Simulation summary

Crystal & Case & Functional & Remark & Result \\
\hline
TiN(111), with a full layer of O in the places of the next N, and H on one O in three & tetrakis(tert-butoxo)hafnium adsorbed, 1.62 nm² cell & transition-state theory on r²SCAN+rVV10 & not checked against measurements; a lower, reacted state exists & k$_{B}$ T² d ln k$_{des}$/dT for molecular desorption at 250 °C 1.68 eV; log10 of the desorption prefactor of the molecularly adsorbed species in s⁻¹ at 250 °C 26.2; decadic logarithm of the molecular desorption rate constant in s⁻¹ at 150 °C 6.3; decadic logarithm of the molecular desorption rate constant in s⁻¹ at 250 °C 10.1; decadic logarithm of the molecular desorption rate constant in s⁻¹ at 350 °C 12.7 \\
amorphous HfO2 with 6.7 OH per nm² & (cyclopentadienyl)trimethoxohafnium adsorbed on a full inhibitor layer of (dimethylamino)trimethylsilane (bound by SiMe3(NMe2) + H* → SiC3H9* + C2H7N; 2.5 per nm²), less one molecule per cell,, 1.19 nm² cell & transition-state theory on HSE06-D3(BJ)//r²SCAN+rVV10 & not checked against measurements; one patch of a glass that a learned potential made; with estimated vibrations & k$_{B}$ T² d ln k$_{des}$/dT for molecular desorption at 250 °C 1.64 eV; decadic logarithm of the molecular desorption rate constant in s⁻¹ at 150 °C 3.7; decadic logarithm of the molecular desorption rate constant in s⁻¹ at 250 °C 7.5; decadic logarithm of the molecular desorption rate constant in s⁻¹ at 350 °C 10.0 \\
amorphous Si3N4 with 4.3 NH2 and 4.3 NH per nm² & Mo(CO)6 adsorbed on a full inhibitor layer of octylphosphonic acid (bound by OctPO3H2 + NH2* → PC8H18O3* + NH3; 4.3 per nm²), less one molecule per cell,, 1.16 nm² cell & transition-state theory on optB88-vdW//r²SCAN+rVV10 & not checked against measurements; one patch of a glass that a learned potential made; the reference layer relaxed to a lower form; the slab has a lower form; with estimated vibrations & k$_{B}$ T² d ln k$_{des}$/dT for molecular desorption at 250 °C 0.55 eV; decadic logarithm of the molecular desorption rate constant in s⁻¹ at 150 °C 9.8; decadic logarithm of the molecular desorption rate constant in s⁻¹ at 250 °C 11.1; decadic logarithm of the molecular desorption rate constant in s⁻¹ at 350 °C 11.9 \\
model native oxide of W: a-WO$_{3}$, 4.1 OH nm⁻² & tetrakis(dimethylamido)hafnium adsorbed on a full inhibitor layer of butylphosphonic acid (bound by BuPO3H2 + OH* → PC4H10O3* + H2O; 1.4 per nm²), less one molecule per cell,, 1.46 nm² periodic slab model & transition-state theory on HSE06-D3(BJ)//r²SCAN+rVV10 & not checked against measurements; one patch of a glass that a learned potential made; with estimated vibrations & k$_{B}$ T² d ln k$_{des}$/dT for molecular desorption at 250 °C 1.16 eV; decadic logarithm of the molecular desorption rate constant in s⁻¹ at 150 °C 8.8; decadic logarithm of the molecular desorption rate constant in s⁻¹ at 250 °C 11.5 \\
amorphous SiO2 with 4.1 OH per nm², carrying the product of O-H* + Ru(EtCp)(NC4H4) → O-Ru(EtCp)* + pyrrole & H2 adsorbed, 1.45 nm² cell & transition-state theory on HSE06-D3(BJ)//r²SCAN+rVV10 & not checked against measurements; one patch of a glass that a learned potential made; the precursor's own reaction is doubtful; the slab has a lower form & k$_{B}$ T² d ln k$_{des}$/dT for molecular desorption at 250 °C 0.34 eV; decadic logarithm of the molecular desorption rate constant in s⁻¹ at 150 °C 11.2; decadic logarithm of the molecular desorption rate constant in s⁻¹ at 250 °C 11.9; decadic logarithm of the molecular desorption rate constant in s⁻¹ at 350 °C 12.5; decadic logarithm of the molecular desorption rate constant in s⁻¹ at 450 °C 12.8 \\
distorted bare cubic TaN(100) surface & MoO2Cl2 adsorbed on a full inhibitor layer of bis(dimethylamino)dimethylsilane (bound by SiMe2(NMe2)2 → SiC4H12N* + C2H6N*; 1.3 per nm²), less one molecule per cell,, 1.54 nm² periodic slab model & transition-state theory on optB88-vdW//r²SCAN+rVV10 & not checked against measurements; its electronic state is in doubt; the ideal slab's distortion is peculiar to this cell; with estimated vibrations & k$_{B}$ T² d ln k$_{des}$/dT for molecular desorption at 400 °C 6.10 eV; decadic logarithm of the molecular desorption rate constant in s⁻¹ at 250 °C -39.0; decadic logarithm of the molecular desorption rate constant in s⁻¹ at 400 °C -25.9; decadic logarithm of the molecular desorption rate constant in s⁻¹ at 550 °C -17.6 \\
wurtzite-structure (B4) CoO(0001) with 5.7 bridging OH per nm², standing in for the native oxide of cobalt & (cyclopentadienyl)tris(dimethylamido)hafnium adsorbed, 1.40 nm² periodic slab model & transition-state theory on optB88-vdW//r²SCAN+rVV10 & not checked against measurements; includes a rearrangement of the surface; this method nearly closes the oxide's gap & k$_{B}$ T² d ln k$_{des}$/dT for molecular desorption at 250 °C 1.52 eV; decadic logarithm of the molecular desorption rate constant in s⁻¹ at 150 °C 5.3; decadic logarithm of the molecular desorption rate constant in s⁻¹ at 250 °C 8.7; decadic logarithm of the molecular desorption rate constant in s⁻¹ at 350 °C 11.1; decadic logarithm of the molecular desorption rate constant in s⁻¹ at 450 °C 12.8 \\
bare (0001) face of ruthenium & H2 adsorbed on a full inhibitor layer of pivalic acid (bound by tBuCOOH → C5H9O2* + ½ H2; 3.8 per nm²), 1.57 nm² periodic slab model & transition-state theory on rev-vdW-DF2//r²SCAN+rVV10 & r2SCAN+rVV10 missed its lab check on layers' densities and losses; a bond of the adsorbed molecule is much longer than in the gas & k$_{B}$ T² d ln k$_{des}$/dT for molecular desorption at 250 °C 0.41 eV; decadic logarithm of the molecular desorption rate constant in s⁻¹ at 150 °C 10.1; decadic logarithm of the molecular desorption rate constant in s⁻¹ at 250 °C 11.0; decadic logarithm of the molecular desorption rate constant in s⁻¹ at 350 °C 11.6; decadic logarithm of the molecular desorption rate constant in s⁻¹ at 450 °C 12.1 \\
amorphous InGaZnO$_{4}$ with 6.9×10¹⁴ OH/cm² & methoxo(methyl)bis(methylcyclopentadienyl)hafnium adsorbed, 1.16 nm² periodic slab model & transition-state theory on r²SCAN+rVV10 & not checked against measurements; one patch of a glass that a learned potential made; the slab has a lower form & k$_{B}$ T² d ln k$_{des}$/dT for molecular desorption at 250 °C 1.50 eV; log10 of the desorption prefactor of the molecularly adsorbed species in s⁻¹ at 250 °C 22.2; decadic logarithm of the molecular desorption rate constant in s⁻¹ at 150 °C 4.2; decadic logarithm of the molecular desorption rate constant in s⁻¹ at 250 °C 7.7; decadic logarithm of the molecular desorption rate constant in s⁻¹ at 350 °C 10.0; decadic logarithm of the molecular desorption rate constant in s⁻¹ at 450 °C 11.6 \\
bare WC(0001), ending in W & HfCl4 adsorbed on a full inhibitor layer of (dimethylamino)trimethylsilane (bound by SiMe3(NMe2) → SiC4H12N* + CH3*; 1.1 per nm²), 0.88 nm² cell & transition-state theory on r²SCAN+rVV10 & not checked against measurements; with estimated vibrations & k$_{B}$ T² d ln k$_{des}$/dT for molecular desorption at 250 °C 1.74 eV; log10 of the desorption prefactor of the molecularly adsorbed species in s⁻¹ at 250 °C 17.5; decadic logarithm of the molecular desorption rate constant in s⁻¹ at 150 °C -3.3; decadic logarithm of the molecular desorption rate constant in s⁻¹ at 250 °C 0.7; decadic logarithm of the molecular desorption rate constant in s⁻¹ at 350 °C 3.4 \\
bare (110) face of molybdenum & MoO2Cl2 adsorbed on a full inhibitor layer of butyltrihydroxysilane (bound by Si(nBu)(OH)3 → SiC4H11O3* + ½ H2; 5.2 per nm²), 1.54 nm² periodic slab model & transition-state theory on r²SCAN+rVV10 & not checked against measurements; the adsorbed precursor is ionized, so this holds only at about one per cell; the reference layer relaxed to a lower form; with estimated vibrations & k$_{B}$ T² d ln k$_{des}$/dT for molecular desorption at 400 °C 0.74 eV; decadic logarithm of the molecular desorption rate constant in s⁻¹ at 250 °C 9.2; decadic logarithm of the molecular desorption rate constant in s⁻¹ at 400 °C 10.9; decadic logarithm of the molecular desorption rate constant in s⁻¹ at 550 °C 11.9 \\
amorphous Si$_{2}$N$_{2}$O (1.7 NH$_{2}$/nm², 3.4 OH/nm², 3.4 NH/nm²) & bis(ethylcyclopentadienyl)ruthenium adsorbed on a full inhibitor layer of (dimethylamino)trimethylsilane (bound by SiMe3(NMe2) + H* → SiC3H9* + C2H7N; 2.5 per nm²), less one molecule per cell,, 1.18 nm² periodic slab model & transition-state theory on optB88-vdW//r²SCAN+rVV10 & not checked against measurements; one patch of a glass that a learned potential made; the slab has a lower form; with estimated vibrations & k$_{B}$ T² d ln k$_{des}$/dT for molecular desorption at 250 °C 0.87 eV; decadic logarithm of the molecular desorption rate constant in s⁻¹ at 150 °C 7.9; decadic logarithm of the molecular desorption rate constant in s⁻¹ at 250 °C 9.9; decadic logarithm of the molecular desorption rate constant in s⁻¹ at 350 °C 11.2 \\
Si(100)-(2×1), with one NH2 and one H on each dimer, and every NH2 on the same side of the row & methoxo(methyl)bis(methylcyclopentadienyl)hafnium adsorbed, 1.18 nm² cell & transition-state theory on optB88-vdW//r²SCAN+rVV10 & not checked against measurements; crowded by its periodic images & k$_{B}$ T² d ln k$_{des}$/dT for molecular desorption at 250 °C 0.91 eV; decadic logarithm of the molecular desorption rate constant in s⁻¹ at 150 °C 8.6; decadic logarithm of the molecular desorption rate constant in s⁻¹ at 250 °C 10.7; decadic logarithm of the molecular desorption rate constant in s⁻¹ at 350 °C 12.1; decadic logarithm of the molecular desorption rate constant in s⁻¹ at 450 °C 13.1 \\
disordered RuO2 layer on Ru(0001), with 3.8 OH per nm² (a model of ruthenium's native oxide), carrying the product of O-H* + MoO2Br2 → O-MoO2Br* + HBr & H2 adsorbed, 1.57 nm² periodic slab model & transition-state theory on rev-vdW-DF2//r²SCAN+rVV10 & not checked against measurements; its electronic state is in doubt; one patch of a glass that a learned potential made & k$_{B}$ T² d ln k$_{des}$/dT for molecular desorption at 250 °C 0.00 eV; decadic logarithm of the molecular desorption rate constant in s⁻¹ at 150 °C 12.7; decadic logarithm of the molecular desorption rate constant in s⁻¹ at 250 °C 12.7; decadic logarithm of the molecular desorption rate constant in s⁻¹ at 350 °C 12.7; decadic logarithm of the molecular desorption rate constant in s⁻¹ at 450 °C 12.7 \\
bare (110) face of tungsten & MoCl5 adsorbed on a full inhibitor layer of 1-octanethiol (bound by OctSH → C8H17S* + ½ H2; 6.1 per nm²), less one molecule per cell,, 1.48 nm² periodic slab model & transition-state theory on optB88-vdW//r²SCAN+rVV10 & not checked against measurements; it binds more strongly between the inhibitors; the adsorbed precursor is ionized, so this holds only at about one per cell; with estimated vibrations & k$_{B}$ T² d ln k$_{des}$/dT for molecular desorption at 400 °C 1.05 eV; decadic logarithm of the molecular desorption rate constant in s⁻¹ at 250 °C 6.7; decadic logarithm of the molecular desorption rate constant in s⁻¹ at 400 °C 9.0; decadic logarithm of the molecular desorption rate constant in s⁻¹ at 550 °C 10.4 \\
amorphous Al$_{2}$O$_{3}$ with 7.2×10¹⁴ OH/cm² & Mo(CO)6 adsorbed on a full inhibitor layer of octylphosphonic acid (bound by OctPO3H2 → OctPO3H2*; 4.5 per nm²), less one molecule per cell,, 1.11 nm² periodic slab model & transition-state theory on optB88-vdW//r²SCAN+rVV10 & not checked against measurements; one patch of a glass that a learned potential made; the reference layer relaxed to a lower form; the slab has a lower form; with estimated vibrations & k$_{B}$ T² d ln k$_{des}$/dT for molecular desorption at 250 °C 0.73 eV; decadic logarithm of the molecular desorption rate constant in s⁻¹ at 150 °C 7.7; decadic logarithm of the molecular desorption rate constant in s⁻¹ at 250 °C 9.4; decadic logarithm of the molecular desorption rate constant in s⁻¹ at 350 °C 10.5 \\
clean C54-TiSi$_{2}$(001) surface & MoO2Cl2 adsorbed on a full inhibitor layer of bis(dimethylamino)dimethylsilane (bound by SiMe2(NMe2)2 → SiC4H12N* + C2H6N*; 1.3 per nm²), less one molecule per cell,, 1.57 nm² periodic slab model & transition-state theory on optB88-vdW//r²SCAN+rVV10 & not checked against measurements; its electronic state is in doubt; the slab has a lower form; with estimated vibrations & k$_{B}$ T² d ln k$_{des}$/dT for molecular desorption at 400 °C 4.73 eV; decadic logarithm of the molecular desorption rate constant in s⁻¹ at 250 °C -27.8; decadic logarithm of the molecular desorption rate constant in s⁻¹ at 400 °C -17.6; decadic logarithm of the molecular desorption rate constant in s⁻¹ at 550 °C -11.1 \\
bare Cu(111) & HfCl4 adsorbed on a full inhibitor layer of thiophene (bound by thiophene → C4H3S* + ½ H2; 4.7 per nm²), less one molecule per cell,, 1.48 nm² cell & transition-state theory on r²SCAN+rVV10 & not checked against measurements; the inhibitors move aside, over an unknown barrier; with estimated vibrations & k$_{B}$ T² d ln k$_{des}$/dT for molecular desorption at 250 °C 0.55 eV; log10 of the desorption prefactor of the molecularly adsorbed species in s⁻¹ at 250 °C 16.8; decadic logarithm of the molecular desorption rate constant in s⁻¹ at 150 °C 10.3; decadic logarithm of the molecular desorption rate constant in s⁻¹ at 250 °C 11.5; decadic logarithm of the molecular desorption rate constant in s⁻¹ at 350 °C 12.4 \\